Computed values

An O atom (bonded to 2 Ga and 1 Zn; 2.98 Å from the defect) at an O vacancy holding two H (charge 0; as two H on metals; the missing O was bonded to 3 Ga; nearest metals Ga at 1.8 Å, Ga at 2.1 Å, Ga at 2.2 Å, Ga at 3.1 Å and Zn at 3.4 Å) in Ga-Zn-O in the amorphous phase (Ga:Zn at. ratio 5:1) was studied in HSE06 on r2SCAN geometries (remark: such values missed their lab check; a learned potential made the glass; the sign means little, as η is near 1), where its ¹⁷O quadrupole coupling C_Q (eQV_zz/h) equals 5.21 MHz.
An O atom (bonded to 2 In and 1 Ga; 3.40 Å from the defect) at an O vacancy (charge +2; the missing O was bonded to 3 In; nearest metals In at 2.4 Å, In at 2.5 Å, In at 3.0 Å, Zn at 3.1 Å and In at 3.2 Å) in non-crystalline In–Ga–Zn oxide with [In]:[Ga]:[Zn] = 3:1:1 was studied in r2SCAN (remark: such values missed their lab check; a learned potential made the glass), where its ¹⁷O quadrupole coupling C_Q (eQV_zz/h) equals 5.49 MHz and its η (EFG) equals 0.29.
Within LAK on r2SCAN geometries, an O atom (bonded to 1 Ga and 2 Zn; 3.44 Å from the defect) at an O vacancy (charge 0; the missing O was bonded to 2 Ga and 1 Zn; nearest metals Ga at 1.6 Å, Zn at 1.8 Å, Ga at 2.3 Å, Ga at 2.5 Å and Zn at 3.4 Å) in amorphous Ga-Zn oxide (Ga:Zn = 2:1) (remark: such values missed their lab check; a learned potential made the glass) is found to have a ¹⁷O quadrupole coupling C_Q (eQV_zz/h) of 4.29 MHz.
Within HSE06 on r2SCAN geometries, an O atom (bonded to 1 In and 2 Zn at 1.92 to 2.06 Å) in non-crystalline In–Ga–Zn oxide with [In]:[Ga]:[Zn] = 1:1:4 (defect-free quenched configuration #5) (remark: such values missed their lab check; a learned potential made the glass) is found to have a ¹⁷O quadrupole coupling C_Q (eQV_zz/h) of 4.01 MHz.
An O atom (bonded to 2 Ga and 1 Zn; to 1 Ga and 2 Zn without the defect; 3.83 Å from the defect) at an O vacancy (charge +2; the missing O was bonded to 2 Ga and 1 Zn; nearest metals Ga at 2.0 Å, Ga at 2.1 Å, Zn at 2.1 Å, Ga at 2.2 Å and Ga at 3.2 Å) in amorphous Ga-Zn oxide (Ga:Zn = 1:1) was studied in HSE06 on r2SCAN geometries (remark: such values missed their lab check; a learned potential made the glass; includes a lasting rearrangement of the glass), where its ¹⁷O quadrupole coupling C_Q (eQV_zz/h) equals 6.02 MHz.
Within HSE06 on r2SCAN geometries, an O atom (bonded to 4 In at 2.15 to 2.36 Å) in amorphous-phase In₂O₃ (defect-free quenched configuration #5) (remark: such values missed their lab check; a learned potential made the glass) is found to have a ¹⁷O quadrupole coupling C_Q (eQV_zz/h) of 1.17 MHz.
Within HSE06 on r2SCAN geometries, an O atom (bonded to 2 In and 2 Zn; 2.90 Å from the defect) at an O vacancy (charge 0; the missing O was bonded to 1 In and 3 Zn; nearest metals Zn at 1.9 Å, In at 2.2 Å, Zn at 2.3 Å, Zn at 2.3 Å and In at 3.3 Å) in amorphous In-Zn oxide (In:Zn = 2:1) (remark: such values missed their lab check; a learned potential made the glass; includes a lasting rearrangement of the glass) is found to have a ¹⁷O quadrupole coupling C_Q (eQV_zz/h) of 2.28 MHz.
Within r2SCAN, an O atom (bonded to 2 In and 1 Ga; 2.99 Å from the defect) at an O vacancy holding one H (charge -1; as H on metal; the missing O was bonded to 4 In; nearest metals In at 2.1 Å, In at 2.2 Å, In at 2.3 Å, In at 2.4 Å and Ga at 2.7 Å) in In-Ga-O in the amorphous phase (In:Ga at. ratio 2:1) (remark: such values missed their lab check; a learned potential made the glass; it may ionize in a larger cell; metals trap two of the electrons, and in HSE06 such forms are almost never as stable as charge +1) is found to have a ¹⁷O quadrupole coupling C_Q (eQV_zz/h) of 4.66 MHz and a η (EFG) of 0.85.
An O atom (bonded to 3 In; 3.17 Å from the defect) at an O vacancy holding one H (charge +1; as H on metal; the missing O was bonded to 3 In and 1 Ga; nearest metals In at 2.1 Å, In at 2.3 Å, In at 2.3 Å, Ga at 2.4 Å and Ga at 3.7 Å) in non-crystalline In–Ga–Zn oxide with [In]:[Ga]:[Zn] = 3:2:1 was studied in r2SCAN (remark: such values missed their lab check; a learned potential made the glass), where its ¹⁷O quadrupole coupling C_Q (eQV_zz/h) equals 4.58 MHz and its η (EFG) equals 0.52.
An O atom (bonded to 4 In; 3.35 Å from the defect) at an O vacancy (charge 0; the missing O was bonded to 1 In and 2 Zn; nearest metals Zn at 1.6 Å, Zn at 1.6 Å, In at 1.8 Å, In at 3.1 Å and In at 3.6 Å) in In-Zn-O in the amorphous phase (In:Zn at. ratio 5:1) was studied in HSE06 on r2SCAN geometries (remark: such values missed their lab check; a learned potential made the glass), where its ¹⁷O quadrupole coupling C_Q (eQV_zz/h) equals 2.60 MHz.
An O atom (bonded to 4 Zn at 1.95 to 2.05 Å) in amorphous In-Zn oxide (In:Zn = 1:5) (defect-free, quenched sample 5) was studied in HSE06 on r2SCAN geometries (remark: such values missed their lab check; a learned potential made the glass), where its ¹⁷O quadrupole coupling C_Q (eQV_zz/h) equals -2.06 MHz.
An O atom (bonded to 1 Ga and 2 Zn; 3.98 Å from the defect) at interstitial H (charge +1; as a hydroxyl; nearest metals Zn at 2.4 Å, Ga at 2.4 Å, Zn at 2.5 Å, Zn at 2.7 Å and Ga at 2.9 Å) in Ga-Zn-O in the amorphous phase (Ga:Zn at. ratio 1:2) was studied in r2SCAN (remark: such values missed their lab check; a learned potential made the glass; the sign means little, as η is near 1), where its ¹⁷O quadrupole coupling C_Q (eQV_zz/h) equals 4.88 MHz and its η (EFG) equals 0.94.
An O atom (bonded to 1 In, 1 Ga and 2 Zn; 3.22 Å from the defect) at interstitial H (charge +1; as a hydroxyl; nearest metals Zn at 2.4 Å, Zn at 2.5 Å, Zn at 2.5 Å, In at 2.6 Å and In at 3.0 Å) in amorphous In-Ga-Zn oxide (In:Ga:Zn = 2:1:2) was studied in r2SCAN (remark: such values missed their lab check; a learned potential made the glass; includes a lasting rearrangement of the glass), where its ¹⁷O quadrupole coupling C_Q (eQV_zz/h) equals 1.78 MHz and its η (EFG) equals 0.58.
An O atom (bonded to 2 In and 2 Zn; 2.77 Å from the defect) at interstitial H (charge -1; as a hydroxyl; nearest metals Zn at 2.5 Å, Zn at 2.5 Å, In at 2.7 Å, In at 2.9 Å and Zn at 3.0 Å) in In-Zn-O in the amorphous phase (In:Zn at. ratio 1:2) was studied in r2SCAN (remark: such values missed their lab check; a learned potential made the glass; it may ionize in a larger cell; metals trap two of the electrons, and in HSE06 such forms are almost never as stable as charge +1; includes a lasting rearrangement of the glass), where its ¹⁷O quadrupole coupling C_Q (eQV_zz/h) equals -1.93 MHz and its η (EFG) equals 0.38.
Within r2SCAN, an O atom (bonded to 2 In and 2 Zn; 3.84 Å from the defect) (the lower in coupling of 2 such) at an O vacancy holding two H (charge +2; as one H on metal and a hydroxyl; the missing O was bonded to 3 In; nearest metals In at 1.9 Å, In at 2.3 Å, In at 2.7 Å, Zn at 3.3 Å and Zn at 3.4 Å) in amorphous In-Zn oxide (In:Zn = 1:1) (remark: such values missed their lab check; a learned potential made the glass; includes a lasting rearrangement of the glass) is found to have a ¹⁷O quadrupole coupling C_Q (eQV_zz/h) of -1.38 MHz and a η (EFG) of 0.69.
Within HSE06 on r2SCAN geometries, an O atom (bonded to 2 In and 1 Ga at 1.84 to 2.21 Å) in amorphous In-Ga-Zn oxide (In:Ga:Zn = 5:1:6) (defect-free, quenched sample 7) (remark: such values missed their lab check; a learned potential made the glass) is found to have a ¹⁷O quadrupole coupling C_Q (eQV_zz/h) of -5.78 MHz.
An O atom (bonded to 1 Ga and 3 Zn; 3.64 Å from the defect) at interstitial H (charge +1; as a hydroxyl; nearest metals Zn at 2.5 Å, Zn at 2.5 Å, Zn at 2.6 Å, Zn at 2.8 Å and Zn at 2.9 Å) in amorphous Ga-Zn oxide (Ga:Zn = 1:5) was studied in LAK on r2SCAN geometries (remark: such values missed their lab check; a learned potential made the glass; includes a lasting rearrangement of the glass; the sign means little, as η is near 1), where its ¹⁷O quadrupole coupling C_Q (eQV_zz/h) equals 3.16 MHz.
An O atom (neighbours Ga at 1.87 Å (which has 4 O), Ga at 1.98 Å (4 O), Ga at 1.99 Å (4 O), In at 2.28 Å (6 O); H at 2.28 Å; 2.28 Å from the defect) at an O vacancy holding two H (charge 0; as two H on metals; the missing O was bonded to 3 Ga; nearest metals Ga at 2.0 Å, Ga at 2.1 Å, Ga at 2.5 Å, Ga at 3.4 Å and In at 3.5 Å) in In-Ga-O in the amorphous phase (In:Ga at. ratio 1:5) was studied in HSE06 on r2SCAN geometries (remark: such values missed their lab check; a learned potential made the glass), where its ¹⁷O quadrupole coupling C_Q (eQV_zz/h) equals -1.81 MHz and its η (EFG) equals 0.87.
An O atom (bonded to 3 Ga; 3.16 Å from the defect) at interstitial H (charge +1; as a hydroxyl; nearest metals Ga at 2.5 Å, Ga at 2.7 Å, Ga at 2.7 Å, In at 2.7 Å and Ga at 3.3 Å) in In-Ga-O in the amorphous phase (In:Ga at. ratio 1:2) was studied in HSE06 on r2SCAN geometries (remark: such values missed their lab check; a learned potential made the glass), where its ¹⁷O quadrupole coupling C_Q (eQV_zz/h) equals 6.71 MHz.
An O atom (bonded to 1 In, 2 Ga and 1 Zn; 2.96 Å from the defect) at an O vacancy holding one H (charge +1; as H on metal; the missing O was bonded to 1 In and 2 Ga; nearest metals Ga at 1.8 Å, Ga at 1.9 Å, In at 2.4 Å, Ga at 3.2 Å and Ga at 3.5 Å) in non-crystalline In–Ga–Zn oxide with [In]:[Ga]:[Zn] = 1:4:1 was studied in LAK on r2SCAN geometries (remark: such values missed their lab check; a learned potential made the glass), where its ¹⁷O quadrupole coupling C_Q (eQV_zz/h) equals -4.19 MHz.
An O atom (bonded to 4 Zn; 3.91 Å from the defect) at interstitial H (charge -1; as H on metal; nearest metals Zn at 1.7 Å, Ga at 1.7 Å, Zn at 2.5 Å, Zn at 2.9 Å and Zn at 3.1 Å) in non-crystalline In–Ga–Zn oxide with [In]:[Ga]:[Zn] = 1:3:6 was studied in LAK on r2SCAN geometries (remark: such values missed their lab check; a learned potential made the glass; usually not the lowest form at this charge), where its ¹⁷O quadrupole coupling C_Q (eQV_zz/h) equals 2.37 MHz.
Within HSE06 on r2SCAN geometries, an O atom (bonded to 3 In and 1 Zn at 2.03 to 2.22 Å) in non-crystalline In–Ga–Zn oxide with [In]:[Ga]:[Zn] = 5:1:3 (defect-free quenched configuration #6) (remark: such values missed their lab check; a learned potential made the glass) is found to have a ¹⁷O quadrupole coupling C_Q (eQV_zz/h) of -1.50 MHz.
An O atom (bonded to 1 In and 2 Ga; 3.44 Å from the defect) at an O vacancy (charge +2; the missing O was bonded to 1 In and 2 Ga; nearest metals Ga at 2.3 Å, Ga at 2.4 Å, In at 2.6 Å, Zn at 2.8 Å and Ga at 3.1 Å) in non-crystalline In–Ga–Zn oxide with [In]:[Ga]:[Zn] = 2:3:1 was studied in r2SCAN (remark: such values missed their lab check; a learned potential made the glass; includes a lasting rearrangement of the glass), where its ¹⁷O quadrupole coupling C_Q (eQV_zz/h) equals 5.65 MHz and its η (EFG) equals 0.60.
An O atom (bonded to 1 In, 1 Ga and 2 Zn; 2.90 Å from the defect) at interstitial H (charge -1; as H on metal; nearest metals In at 1.8 Å, In at 1.9 Å, Zn at 2.7 Å, Zn at 3.0 Å and In at 3.2 Å) in non-crystalline In–Ga–Zn oxide with [In]:[Ga]:[Zn] = 2:1:1 was studied in HSE06 on r2SCAN geometries (remark: such values missed their lab check; a learned potential made the glass; usually not the lowest form at this charge), where its ¹⁷O quadrupole coupling C_Q (eQV_zz/h) equals 3.74 MHz.